First-principles data

Q: What does HISS give for S replacing O in m-hafnia (O site with 3 Hf ligands, mean bond length 2.08 Å, net spin moment 1 μB when the charge is +3 and 0 μB when it is +2) (remark: it has rearranged away from the named sites; one charge is never the lowest (negative U); such values missed their lab check)?
A: The vertical PL energy, conduction band electron captured by the defect at q = +3 is 3.55 eV.